According to r2SCAN with HSE06 band edges, Ag vacancy in Ag10Si4O13 in P-1 (site 2i at 0.21 0.17 0.56) (remark: further charges may be stable) has a ZPL (e⁻ capture at q = 0) of 0.81 eV, a relaxation energy for electron capture in charge state 0 of 0.53 eV, a mean energy of the phonons coupled to electron capture by a center of charge 0 of 53 meV and a configuration-coordinate crossing-point barrier for electron capture by the 0 charge state of 0.04 eV.

According to r2SCAN with HSE06 band edges, phosphorus replacing silicon (PSi) in Ga2 O7 Si2 in P2₁/c has an emission FWHM at 300 K for hole capture in charge state 0 of 0.89 eV.

At the r2SCAN+rVV10 level, a configurationally random alloy of Cr₀.₀₆₂W₀.₉₃₈Te₂ in P6₃/mmc shows a mean atomic volume of 25.7 Å³/atom.

At the HSE06 level, a gallium substitutional complexed with a copper interstitial (Ga_Si–Cuᵢ) in diamond cubic Si shows a total magnetization for charge state q = 0 of 0 μB.

At the r²SCAN level, a (001) slab of Mg-Rh compound Mg₅Rh in C2/m (terminated by half a plane of Mg over Mg and Mg) shows a Mg surface-atom displacement along the outward normal, referenced to the slab center of 0.07 Å.

At the r2SCAN with HSE06 band edges level, Ca on Ti's site in CaTi2O5 in Pbam (site 4h at 0.12 0.64 0.5) shows a 300 K emission peak width (FWHM) for capture of a CBM electron by the -1 charge state of 0.74 eV.

At the HSE06 level, a Cl2 Cu2 O5 Te2(110) slab in P4̄ (terminated by O over Cl, from the bulk band edges) shows an electron affinity of 4.05 eV.

According to r2SCAN+U, the (01-12) surface of CrMoF6 in R-3 (ending in F over 2 F) has an on-site magnetic moment μ of the outermost Cr atoms of 2.31 μB and an on-site magnetic moment μ of the outermost Mo atoms of 1.52 μB.

According to r²SCAN, a (010) slab of bismuth copper oxide BiCuO₂ in C2/m (terminated by BiCuO₂ over BiCuO₂, from the bulk band edges) has an ionization potential (IP) of 4.72 eV.

At the HSE06 level, an I1 Se2 Tl5(112) slab in I4/mcm (terminated by half a plane of Tl over Tl, from the bulk band edges) shows an electron affinity of 3.00 eV.

According to r²SCAN, a dilute Co solute in Zr3Al3C5 in P63/mmc (remark: it replaces Al; with a chemical potential of -0.5 eV for the replaced atom) has a solution energy E_sol (elemental solute reference) of 1.36 eV.

At the r2SCAN with HSE06 band edges level, magnesium replacing copper (MgCu) in delafossite YCuO₂ in R3̄m shows an E(2-/3-) - E_VBM of 3.61 eV and an E_CBM - E(2-/3-) of 0.31 eV.